Calculated properties

r2SCAN gives the (110) facet of lanthanum palladium silicide LaPdSi (I4_1md) (12.0 Å thick) a work function φ of 3.55 eV.

EV93 predicts that the (0001) facet of Sc4Pt2Ag intermetallic (R-3m) (22.2 Å thick) has a work function φ of 2.32 eV.

r2SCAN gives the (110) facet of Ti2MoFe intermetallic (P4/mmm) (4.3 Å thick) a work function φ of 4.13 eV.

HSEsol gives GaGe2Bi(110) (I-42d) (10.6 Å thick) a work function φ of 4.30 eV.

r2SCAN predicts that a sheet of Co2AsTe2 has a work function φ of 4.70 eV.

r2SCAN gives the (110) facet of Hf2TiNi intermetallic (P4/mmm) (6.6 Å thick) a work function φ of 3.92 eV.

r2SCAN gives a sheet of tin molybdenum selenide SnMoSe4 a work function φ of 5.52 eV.

r2SCAN predicts that the (100) facet of Ta2VRu5 intermetallic (Pbam) (10.7 Å thick) has a work function φ of 4.06 eV.

SOGGA predicts that the (100) facet of Rh2Pd intermetallic (I4/mmm) (8.1 Å thick) has a work function φ of 4.70 eV.

r²SCAN+SOC gives the (100) facet of ScPd2Cu intermetallic (I4/mmm) (4.0 Å thick) a work function φ of 3.97 eV.

HSE06 predicts that the (100) facet of Ru3Ir intermetallic (Pmmn) (4.3 Å thick) has a work function φ of 5.16 eV.

r2SCAN predicts that the (100) surface of CaLa2Ru (C2/m) (12.6 Å film) has a work function φ of 2.69 eV.